Calculated properties

Calculations on near-interfacial N_i defect in a SiO$_{2}$/Si$_{3}$N$_{4}$ stack (1.7 Å into the amorphous SiO2 from interface 1, bonded to 3 Si at charge +1, bonded to 2 Si at charge -3) with TASK (remark: one site in one model; one charge is only metastable; includes a wider rearrangement of the stack; the defect moves or rebonds away from this site; not converged with the cell's size; the same calculation in HSE06 missed its lab check) yield an E$_{t}$ − E$_{v}$ (+1/0), a-Si$_{3}$N$_{4}$ of -0.66 eV. With HSE06, we obtain for N vacancy in the vicinity of the a-Si$_{3}$N$_{4}$/a-Al$_{2}$O$_{3}$ interface (5.2 Å into the amorphous Si3N4 from interface 2, at a site bonded to 3 Si) (remark: one site in one model; the defect moves or rebonds away from this site; its rebonding leaves an atom further out short of a bond; not converged with the cell's size; this method missed its lab check) an E$_{t}$ − E$_{v}$ (+3/-1), a-Si$_{3}$N$_{4}$ of 2.50 eV, an E$_{C}$ − E$_{t}$ (+3/-1, a-Si$_{3}$N$_{4}$) of 1.95 eV, an E$_{t}$ − E$_{v}$ (+3/-1), a-Al$_{2}$O$_{3}$ of 4.62 eV and an E$_{C}$ − E$_{t}$ (+3/-1, a-Al$_{2}$O$_{3}$) of 0.82 eV.